Calculated properties

With r²SCAN, we obtain for Va_As-Zn_Ga in gallium(III) arsenide (charge 0, atom: Ga with 3 As at 2.50 to 2.62 Å and 1 Ga at 2.98 Å, 2.0 Å from the defect) (remark: the vacancy's electrons may be shared out unevenly) a Bader charge of Ga (ground state) of 0.44 e and a change in the Bader charge of Ga (from the perfect crystal) of -0.23 e.

Calculations on Hᵢ-Sn_Ge in germanium (at the measured lattice, charge 0, spin 1/2, about C3v symmetry, nucleus: Ge with 1 H at 1.64 Å, 3 Ge at 2.45 Å and 1 Sn at 2.84 Å, 2.84 Å from the atom with the most spin) with PBEsol on HSE06 geometries (remark: this charge is never the stable one; not a gapped ground state in this method; sensitive to the k-mesh; rough, as it's sensitive to the k-mesh; the isotropic part lacks core polarization) yield an isotropic ⁷³Ge hyperfine coupling a of 1.59 MHz and an axial ⁷³Ge hyperfine coupling b (A∥ = a + 2b) of 0.22 MHz.

Calculations on Fᵢ-Si_C in 4H-silicon carbide (cubic-like C lattice site (k), N↑ − N↓ = 1 at charge +2 and 0 at charge +1 (moments in μB), local-minimum but not lowest-energy structure at charge +1) with HISS (remark: one charge is never the lowest (negative U)) yield a mass-weighted displacement ΔQ between the charge states (+2/+1) of 1.80 amu^½ Å and a largest displacement of an atom between the charge states (+2/+1) of 0.22 Å.

Calculations on a free-standing 1.2 nm thick (10-10) film of TaSi2 in P6222 (17 atomic layers, both faces Si-terminated and cut 0.66 Å above the next Si layer) with RPBE on rescaled r²SCAN geometries yield a density of states at the Fermi level of 0.565 states/(eV atom).

With a mean-field microkinetic model on optB88-vdW//rev-vdW-DF2 (worse than guessing on published processes), we obtain for the Mo(N(CH₃)₂)4/purge/Si₂H₆/purge sequence for thermal ALD of Mo on Mo(111) (doses: 10 Pa for 2 s then 100 Pa for 10 s, with 5 s purges) (remark: this model missed its lab check; the model has no sink for the precursor's carbon, so any that stays limits growth; saturation is unsure, as dense layers rebuild the surface; no growth of Mo, with solid C favoured; that may be false, as this functional puts deposition too far uphill) a net Mo growth per cycle (100 °C) of 0.00 atoms/nm² and a net Mo growth per cycle (200 °C) of 0.00 atoms/nm².

With rev-vdW-DF2//r²SCAN+rVV10, we obtain for the etch step (*O)3Si(CH3) + HCl(g) → (*O)3SiCl + CH4(g) (HCl replacing CH3) on SiO₂(101) surface in the α-cristobalite phase with a silanol number of 4.9 OH/nm² (single silanols) (cell area 1.63 nm²) (remark: r2SCAN+rVV10 missed its lab check on barriers) an activation barrier (from the adsorbed state) of 2.01 eV.

With PBE0-D3(BJ)/SMD//B3LYP-D4 with 12 explicit outer waters, we obtain for the aqueous reaction [As(C₂H₄NO₂)(OH)₅]⁻ + C₂H₅NO₂ → [AsO(C₂H₄NO₂)₂(OH)₂]⁻ + 2 H₂O (ligand, in any protonation state: glycinate) (remark: not checked against measurements, and ωB97M-V/SMD's mean absolute error on binding constants is 2.5 log units) a log10 of the equilibrium constant at 25 °C of -4.8.

With RPBE on r²SCAN geometries, we obtain for Mnᵢ in trimolybdenum silicide in Pm-3n, No. 223 (remark: not checked against measurements) a solution energy (against bulk Mn) of 4.80 eV.

With harmonic transition-state theory on RPBE//rev-vdW-DF2, we obtain for the reaction HfH(cyclo[CCHCHCHCH])Cp(NH)* → Hf(cyclo[CCHCHCHCH])Cp(NH)* + H* on Hf/N-terminated HfN(100) a log10 of the forward rate constant in s⁻¹ (200 °C) of 5.4, a log10 of the forward rate constant in s⁻¹ (300 °C) of 6.8, a log10 of the forward rate constant in s⁻¹ (400 °C) of 7.7 and a log10 of the backward rate constant in s⁻¹ (300 °C, per site at unit coverages) of 10.9.

Calculations on MoOCl₄(g) + 7 SiHCl₃(g) -> MoSi₂(s) + 4 SiCl₄(g) + SiCl₃OH(g) + 6 HCl(g) with rev-vdW-DF2 (remark: this method missed its lab check, putting depositions too far uphill) yield an electronic reaction energy of 0.01 eV, a reaction free energy with each gas at 1 bar (200 °C) of -1.44 eV, a reaction free energy with each gas at 1 bar (300 °C) of -1.74 eV and a reaction free energy with each gas at 1 bar (400 °C) of -2.04 eV.

Calculations on Zr_Al-B_Al in aluminum nitride (charge 0, spin 1/2, about C1 symmetry, nucleus: Zr with 5 N at 2.08 to 2.77 Å, part of the defect and with the most spin) with PBEsol on HSE06 geometries (remark: hardly checked against measurements for such a metal; the orbital term is left out, and may be large; the isotropic part lacks core polarization) yield an axial ⁹¹Zr hyperfine coupling b (A∥ = a + 2b) of -14.3 MHz.

Calculations on Al_Zr–V_O complex at the 180° (010) domain wall in orthorhombic Pca2_1 ZrO₂ (Pbca-type wall reversing the tetragonal pattern but keeping polar-layer registry, q = +1 complex involving a 3-coordinate O site, at (0, 0, 0) and (-0.25, -0.25, -0.25) in the paraelectric parent cell, one per 54 Å² of wall, switching path with O going through the cation plane) with r²SCAN on r²SCAN+rVV10 geometries (remark: not checked against measurements) yield a barrier for the same area of wall without the defect of 0.688 eV.

With optB88-vdW//rev-vdW-DF2, we obtain for Si₃H₈* dissociating to SiH₃SiH₂* + SiH₃* on Ni/Si-terminated NiSi(111) carrying 0.6 preadsorbed iPr-dad per square nanometre (1.54 nm² cell, iPr-dad: 1,4-diisopropyl-1,4-diazabutadiene) (remark: not checked against measurements; an adsorbed state may be short-lived) a reaction energy (each species adsorbed separately) of -1.43 eV.

With RPBE on PBEsol geometries, we obtain for Au-site Zn impurity at the 60° dislocation (b = 1/2⟨110⟩) in gold in Fm-3m, No. 225 (Burgers vector b = 1/2⟨110⟩, ξ = ⟨110⟩, glide on (111), linear defect density of 1 per 8.7 Å) (remark: the same calculation in r2SCAN missed its lab check in other metals) a binding energy to the dislocation (positive if they attract) of 0.06 eV.

Calculations on an O atom (bonded to 2 In, 1 Ga and 1 Zn; to 1 In, 1 Ga and 2 Zn without the defect; 2.00 Å from the defect) at an O vacancy with one H 4.0 Å away (charge +1; as H on metal; the missing O was bonded to 1 In and 2 Zn; the metals nearest to the vacant site are Zn at 1.8 Å, In at 2.2 Å, Zn at 2.3 Å, In at 2.8 Å and Ga at 3.1 Å) in melt-quenched amorphous InGaZnO₄ (quench rate 270 K/ps) with HSE06 on r²SCAN geometries (remark: such values missed their lab check; a learned potential made the glass; includes a lasting rearrangement of the glass) yield a quadrupole coupling C_Q of ¹⁷O of -2.43 MHz.

With HSE, we obtain for Hf on La's site next to Sr on La's site in hexagonal La2O3 in P-3m1 (charge +1, spin 1/2, about C1 symmetry, nucleus: La with 7 O at 2.34 to 2.77 Å, 2.67 Å from the atom with the most spin) (remark: a lower, rearranged state exists) a net spin on the atom (in its Voronoi cell) of -0.004 electrons and a net d spin on the atom (in its PAW sphere) of -0.002 electrons.